{"compound": "tetragonal Fe4AlSi3", "space_group": "#123", "method": "DFT (r2SCAN)", "lattice parameter along the a axis [Å]": 3.885, "lattice constant c [Å]": 5.505, "density [g/cm^3]": 6.687, "avg. NN distance r_NN [Å]": 2.369, "shortest center-to-vertex distance in the Al coordination polyhedron [Å]": 2.404, "longest Al–X distance (X = first-shell neighbor) [Å]": 2.404}
{"compound": "rhombohedral Pt2Cu2Zn", "space_group": "#166", "method": "DFT (r2SCAN)", "lattice parameter along the a axis [Å]": 2.700, "lattice constant c [Å]": 32.33, "density [g/cm^3]": 14.22, "avg. NN distance r_NN [Å]": 2.591}
{"compound": "Cr8Co", "space_group": "I4/mmm", "system": "+3% biaxial strain in the (001) plane", "method": "DFT (r2SCAN)", "remark": "doubtful", "lattice parameter along the a axis [Å]": 8.721, "lattice constant c [Å]": 2.785, "density [g/cm^3]": 7.446, "avg. NN distance r_NN [Å]": 2.474, "shortest center-to-vertex distance in the Cr coordination polyhedron [Å]": 2.473, "longest Cr–X distance (X = first-shell neighbor) [Å]": 2.502}
{"compound": "hexagonal Pt2Zn4AlSi", "space_group": "#187", "method": "DFT (r2SCAN)", "lattice parameter along the a axis [Å]": 4.186, "lattice constant c [Å]": 8.040, "density [g/cm^3]": 9.619, "avg. NN distance r_NN [Å]": 2.527}